Task: estimate the r2SCAN+rVV10 result for ZrTiC2 [P4/mmm].
Answer: density of states N(E) averaged over approximately EF ± 0.2 eV 0.135 states/eV per atom and total energy with respect to the C2/m structure 23.73 meV atom⁻¹

Experiment gives Ta (Im-3m) a shear modulus of 68.9 GPa (fiber), a Young's modulus of 186 GPa (wire), a C11 of 267 GPa (bcc) and a C12 of 161 GPa (bcc, single crystal, 298 K).
Task: estimate the optB86b-vdW result for tantalum [Im-3m].
Answer: density of states N(E) averaged over approximately EF ± 0.2 eV 1.335 states/eV per atom, average vF 6.021 10⁵ m/s, VRH shear modulus G 68.77 GPa, modulus of elasticity (Hill average) 185.6 GPa, elastic tensor component C11 280.4 GPa and elastic tensor component C12 167.8 GPa

As measured, CaTiO3 (orthorhombic perovskite, Pnma) has a smallest direct gap of 3.5 eV (Gamma-Gamma, approximate).
Task: estimate the GW (G₀W₀@PBE) result for calcium titanate [P4mm].
Answer: calculated minimum direct energy gap 4.898 eV

Task: estimate the r2SCAN+SOC result for YNbC2 [R-3m].
Answer: volume per atom 13.3 Å³/atom

Q: What does PET-MAD-S 1.6 (machine-learned potential) give for InTe2 [P-3m1] (+2% biaxial strain in the (001) plane)?
A: The average in-plane normal stress (+ tensile, − compressive) is 1.356 GPa.

Q: What does EAM (force field) give for PtCu5 [C2/m]?
A: The lowest optical-branch frequency at the BZ center (negative for an imaginary mode) is 98.17 cm-1.

Task: estimate the DFT-HSE06 result for TaVO5 [P2/m].
Answer: calculated minimum direct energy gap 2.579 eV

Task: estimate the DFT-PBE result for FeIrNi2 [Pmm2].
Answer: largest Ir–ligand distance in the first coordination shell 2.664 Å

Task: estimate the DFT-r2SCAN result for CdSiCS [P3m1] (-0.5% uniaxial strain along [0001]).
Answer: hole effective mass (harmonic mean over directions) 0.494 m_e

Task: estimate the rigid-ion Morse (force field) result for SnGeSi2O8 [P3m1].
Answer: volume per atom 20.6 Å³/atom

Task: estimate the DFT-r2SCAN result for Y6InAlN8 [C2/m] (+1.5% uniaxial strain along [100]).
Answer: energy relative to the unstrained structure 2.985 meV atom⁻¹ and applied uniaxial stress (σ > 0 for tension) 4.707 GPa

Q: What does DFT-r2SCAN give for Li2CoGeO4 [P2/m] (remark: doubtful: it includes the strain energy of another functional's geometry)?
A: The ΔHf is -1.89 eV per atom.

Task: estimate the rev-vdW-DF2 result for MnSeO4 [Pnma] (remark: not the ground state).
Answer: net magnetic moment μ 0.83 Bohr magnetons per atom

Q: What does DFT-PBE give for PdNi2 [C2/c]?
A: The density of states N(E) averaged over approximately EF ± 0.2 eV is 1.581 states/eV per atom, the DOS spin polarization near EF is -79.52 % and the maximum local spin moment is 0.754 Bohr magnetons.

Q: What does DFT-PBEsol give for Y3In2Al3N8 [Cm]?
A: The calculated minimum direct energy gap is 1.294 eV.

Q: What does HSEsol give for Hf2VN3 [P21/m] (spins ferromagnetic)?
A: The calculated electronic band gap is 0.00 eV.

Task: estimate the DFT-PBE result for B2 ScAl [Pm-3m] (+4.5% biaxial strain in the (111) plane).
Answer: lowest optical-branch frequency at the BZ center (negative for an imaginary mode) 224.7 cm-1

Task: estimate the DFT-r2SCAN result for Ge2Sn3SiN8 [Pm] (+1.5% biaxial strain in the (100) plane, other dimensions held).
Answer: mean nearest-neighbour distance 1.877 Å, shortest N–X distance (X in the first shell) 1.739 Å and largest N–ligand distance in the first coordination shell 2.105 Å

Task: estimate the WC result for TiMoP [Pmn21] (+2.4% biaxial strain in the (001) plane).
Answer: density of states N(E) averaged over approximately EF ± 0.4 eV 0.597 states/eV per atom

Task: estimate the SCAN result for gallium arsenide [P63/mmc] (at 4 GPa).
Answer: DOS at EF 0.365 states/eV per atom and average vF 9.117 10⁵ m/s

Task: estimate the DFT-PBE result for SrPbTiSnO6 [R3m] (-0.75% uniaxial strain along [0001]).
Answer: energy relative to the unstrained structure 0.495 meV atom⁻¹ and applied uniaxial stress (σ > 0 for tension) -1.403 GPa

Q: What does DFT-r2SCAN give for KNa4LiSb2 [R-3m]?
A: The calculated minimum direct energy gap is 1.034 eV.

Q: What does SevenNet-l3i5 (machine-learned potential) give for MgZnSnO4 [Imma] (+0.8% biaxial strain in the (001) plane)?
A: The volume per atom is 11.9 Å³/atom.

Q: What does PBE+D3(BJ) give for Bi4Sb2Te9 [C2/m]?
A: The shortest Bi–X distance (X in the first shell) is 3.063 Å and the largest Bi–ligand distance in the first coordination shell is 3.243 Å.

Task: estimate the DFT-PBE result for SbNbSe4 [Cmmm].
Answer: unit cell dimension a 9.223 Å, unit-cell parameter b 9.348 Å, unit cell dimension c 3.822 Å, ρ 5.348 g/cm^3 and mean nearest-neighbour distance 2.623 Å

Q: What does PET-OMat-S (machine-learned potential) give for Si3P4 [P63/m]?
A: The volume per atom is 21.8 Å³/atom.

Q: What does PET-MAD-S 1.6 (machine-learned potential) give for Ti2HfCN2 [I4mm]?
A: The ΔHf is -1.71 eV per atom.

Task: estimate the WC result for PtNiSi2 [Pmc21].
Answer: DOS at EF 0.247 states/eV per atom

Task: estimate the DFT-PBE result for Si3Ge2Sn [Imm2] (-1% biaxial strain in the (001) plane).
Answer: calculated minimum direct energy gap 0.219 eV

Q: What does CHGNet 0.3.0+D3(BJ) (machine-learned potential) give for GeSiN2O [Cm] (-1% biaxial strain in the (001) plane)?
A: The volume per atom is 12.4 Å³/atom.

Q: What does DFT (LDA) give for Li7Mn4CoO12 [C2] (remark: not the ground state)?
A: The maximum local spin moment is 3.234 Bohr magnetons.

Task: estimate the DFT-HSE06 result for Sr3Zr2RuO9 [P4/mmm].
Answer: net magnetic moment μ 0.14 Bohr magnetons per atom